[r2SCAN+rVV10] BaCu₂Si (Pmmn): volume = 21 Å³/atom